DFT results

crystal & symmetry & method & remark & result & experiment \\
\hline
hexagonal BP & P6$_{3}$/mmc, no. 194 & LDA & - & VRH shear modulus G 48.66 GPa; Hill Young's modulus E$_{H}$ 120.0 GPa; second-order elastic constant C$_{11}$ 423.5 GPa; second-order elastic constant C$_{12}$ 129.2 GPa; second-order elastic constant C$_{13}$ 0.28 GPa; second-order elastic constant C$_{33}$ 26.22 GPa & BP (F-43m): shear modulus 136 GPa, Young's modulus 324 GPa \\
CdHgSeTe & P3m1 & revPBE+D3(BJ) & doubtful & VRH shear modulus G 8.68 GPa; Hill Young's modulus E$_{H}$ 24.48 GPa; second-order elastic constant C$_{11}$ 58.19 GPa; second-order elastic constant C$_{12}$ 42.85 GPa; second-order elastic constant C$_{13}$ 33.58 GPa; second-order elastic constant C$_{33}$ 71.26 GPa & - \\
orthorhombic LiBiTeO$_{6}$ & Imma, no. 74 & PET-MAD-S 1.6+D3(BJ) (machine-learned potential) & - & VRH shear modulus G 63.00 GPa; Hill Young's modulus E$_{H}$ 152.4 GPa; Poisson's ratio (Hill) 0.210; polycrystalline longitudinal sound velocity 5.717 km s⁻¹; transverse wave speed c$_{T}$ in a polycrystalline solid 3.465 km s⁻¹; Debye temperature from elastic constants 457.7 K & - \\
orthorhombic WTiO$_{4}$ & Cmmm, no. 65 & PET-MAD-S 1.6 (machine-learned potential) & - & VRH shear modulus G 88.19 GPa; Hill Young's modulus E$_{H}$ 235.8 GPa & - \\
monoclinic PtCu$_{5}$ & C2/m, no. 12 & EAM (force field) & - & VRH shear modulus G 57.78 GPa; Hill Young's modulus E$_{H}$ 153.8 GPa & - \\
w-AlN & - & r2SCAN+D3(BJ) & - & VRH shear modulus G 132.7 GPa; Hill Young's modulus E$_{H}$ 330.4 GPa; second-order elastic constant C$_{11}$ 414.5 GPa; second-order elastic constant C$_{12}$ 145.2 GPa; second-order elastic constant C$_{13}$ 109.8 GPa & shear modulus 137 GPa (ceramic, 298 K, hot-pressed), Young's modulus 345 GPa (hexagonal), C11 410 GPa (wurtzite, 300 K), C12 149 GPa (wurtzite, 298 K), C13 100 GPa (wurtzite, 300 K) \\
Ti3YN & Pm-3m & SevenNet-l3i5 (machine-learned potential) & - & VRH shear modulus G 21.21 GPa; Hill Young's modulus E$_{H}$ 59.17 GPa; second-order elastic constant C$_{11}$ 123.8 GPa; second-order elastic constant C$_{12}$ 78.86 GPa; second-order elastic constant C$_{44}$ 20.41 GPa; Poisson's ratio (Hill) 0.395 & - \\
rhombohedral PtNiSi$_{4}$ & R$\bar{3}$m, no. 166 & PET-OMat-S (machine-learned potential) & - & VRH shear modulus G 19.82 GPa; Hill Young's modulus E$_{H}$ 56.72 GPa; second-order elastic constant C$_{11}$ 162.0 GPa; second-order elastic constant C$_{12}$ 110.7 GPa; second-order elastic constant C$_{13}$ 130.8 GPa; second-order elastic constant C$_{33}$ 165.3 GPa & - \\
tetragonal Sr$_{2}$HfPbO$_{6}$ & P4/m, no. 83 & MACE-MPA-0 (machine-learned potential) & - & VRH shear modulus G 75.44 GPa; Hill Young's modulus E$_{H}$ 190.4 GPa; second-order elastic constant C$_{11}$ 205.6 GPa; second-order elastic constant C$_{12}$ 84.34 GPa; second-order elastic constant C$_{13}$ 86.00 GPa; second-order elastic constant C$_{33}$ 287.4 GPa & - \\
ZB GaAs & - & GFN1-xTB (tight binding) & - & VRH shear modulus G 29.58 GPa; Hill Young's modulus E$_{H}$ 75.45 GPa; second-order elastic constant C$_{11}$ 83.74 GPa; second-order elastic constant C$_{12}$ 42.12 GPa; second-order elastic constant C$_{44}$ 37.45 GPa; Poisson's ratio (Hill) 0.275 & shear modulus 48.7 GPa, Young's modulus 117 GPa, C11 118.1 GPa, C12 53.8 GPa (cubic, single crystal), C44 59 GPa (cubic, single crystal, 298 K, adiabatic), Poisson's ratio 0.24 \\
tetragonal In$_{2}$AlN$_{3}$ & I$\bar{4}$m2, no. 119 & MACE-MPA-0 (machine-learned potential) & - & VRH shear modulus G 60.95 GPa; Hill Young's modulus E$_{H}$ 159.2 GPa; second-order elastic constant C$_{11}$ 233.1 GPa; second-order elastic constant C$_{12}$ 53.79 GPa; second-order elastic constant C$_{13}$ 115.9 GPa; second-order elastic constant C$_{33}$ 196.8 GPa & - \\
tetragonal BaFe$_{2}$SnO$_{6}$ & P4/mmm, no. 123 & PET-OMat-S (machine-learned potential) & - & VRH shear modulus G 52.23 GPa; Hill Young's modulus E$_{H}$ 139.3 GPa; second-order elastic constant C$_{11}$ 171.3 GPa; second-order elastic constant C$_{12}$ 134.3 GPa; second-order elastic constant C$_{13}$ 104.0 GPa; second-order elastic constant C$_{33}$ 235.1 GPa & - \\